Calculated properties

rev-vdW-DF2 gives mercury peroxide [C2/m, monoclinic] an E_f of -0.02 eV per atom.

r2SCAN+rVV10 gives K4Sr2As2O [I4/mmm] (remark: without LO-TO splitting) a maximum zone-center phonon frequency (no LO-TO splitting) of 378 cm-1.

DFT (r2SCAN) gives CaPtSi3 [Cmmm] an E_f of -0.63 eV per atom.

DFT (r2SCAN) gives NbNS [Pmmn, orthorhombic] a DOS effective mass of electrons mde of 1.55 m_e, a m*e along the lightest axis of 0.19 m_e, an interband spacing to the next-higher band at the electron band edge of 0.26 eV, a density of states effective mass of holes mdh of 0.42 m_e, a hole effective mass in the lightest direction of 0.14 m_e and a largest principal effective mass of holes of 3.15 m_e.

r2SCAN+rVV10 predicts that Li2BeZnSb2 [P-4m2] has an average volume per atom of 18.4 A^3/atom.

r2SCAN, Reuss's bound at 300 K predicts that Nb4SnB2S [P-6m2] has a bulk modulus in the Reuss approximation at T = 300 K from the r2SCAN meta-GGA of 165 GPa.

DFT (LDA) gives LiTaMoO₆ [P2₁/c, monoclinic] a density of 6.74 g/cm3.

DFT (r2SCAN) predicts that Na₈Pd₃As [R3m, rhombohedral] has a spectral width of the hyperbolic region of 0.00 eV, a metric chroma (C*) of 1, a L* value of 81, an a* of 0.00, a colour coordinate b* of 1 and a minimum ħω_p over polarizations of 2.06 eV.

DFT (r2SCAN) predicts that KBa₂Ge₂Cl [Cmmm, orthorhombic] (wavelength: 633, thickness: 10) has a metric chroma (C*) of 7, a flat-surface absorptance averaged over the solar spectrum of 68 %, a light transmittance τv of a layer of thickness 10 nm under daylight illumination of 49 %, a spectral width of the hyperbolic region of 0.08 eV and a difference in %R between polarizations (λ = 633 nm) of 17 points.

r2SCAN+rVV10 gives NaTl2F3 [I4/mmm] an E_f of -2.19 eV per atom.

DFT (r2SCAN) predicts that InAlTeO₆ [R3, rhombohedral] has an effective mass of electrons of 0.36 m_e.

r2SCAN+rVV10 predicts that CsCu2S2 [I4/mmm] has a ratio of the second-largest to the largest principal plasma energy of 1.

r2SCAN+rVV10 gives CsCl-type thorium monoselenide a magnetization M of 0.00 μ_B/atom.

r2SCAN+rVV10 predicts that AuGaO3 [Pmma] (remark: without LO-TO splitting) has a maximum zone-center phonon frequency (no LO-TO splitting) of 822 cm-1.

DFT (r2SCAN) predicts that Na₃Hg [Fm3̄m, cubic] has a ratio of the second-largest to the largest principal plasma energy of 1.

DFT (r2SCAN) predicts that CaBe2N2 [I4/mcm] has a high-frequency dielectric constant of 4.77, a lowest optical phonon frequency of 146 cm-1, a highest zone-centre vibrational frequency including the LO shift of 1152 cm-1 and a Pekar factor 1/ε∞ − 1/ε_0 of 0.138.

DFT-PBEsol gives ordered Mg₁.₅Hg₁.₅Ag₆Ga [R32, rhombohedral] (wavelength: 633, thickness: 10) a spectrally averaged (400–700 nm) volume-normalised absorption of a small nanosphere in water of 12.3 μm² per μm³, a spectrally averaged (700–1350 nm) volume-normalised absorption of a small nanosphere in water of 2.3 μm² per μm³ and a ⟨ε2^inter⟩ (λ = 800–2500 nm) of 72.7.

DFT (r2SCAN) predicts that CaHfSiO₅ [C2/c, monoclinic] has a calculated bandgap energy of 5.59 eV.

the Bethe-Salpeter equation (on r2SCAN's bands) gives orthorhombic tin(II) chloride a BSE binding energy of the lowest singlet exciton of 0.464 eV, an energy offset ΔE of the lowest optically bright exciton from the lowest singlet state of 269 meV and an energy of the lowest singlet exciton relative to the lowest triplet of 351.3 meV.

DFT (r2SCAN) gives magnesium zirconate [R3̄, rhombohedral] a density of 4.68 g/cm3, an E_hull (compound itself excluded from the hull) of 70 meV/atom and a cohesive energy of the solid of 6.55 eV per atom.

DFT (r2SCAN) gives Y4RuGa [P21/m] an E_f of -0.39 eV per atom.

hybrid DFT (HSE06) predicts that Sr4SnS5 [Imm2] has a magnetization M of 0.00 μ_B/atom.

DFT-PBEsol gives BaTlPb [P3m1, trigonal] (wavelength: 800, thickness: 10) a metric chroma (C*) of 5, a flat-surface absorptance averaged over the solar spectrum of 48 %, a light transmittance τv of a layer of thickness 10 nm under daylight illumination of 27 %, a spectral width of the hyperbolic region of 0.00 eV and a difference in %R between polarizations (λ = 800 nm) of 20 points.

DFT (r2SCAN) predicts that Cs₂Rb₂MoO₅ [C2, monoclinic] has a density of 4.67 g/cm3 and a cohesive energy of the solid of 4.24 eV per atom.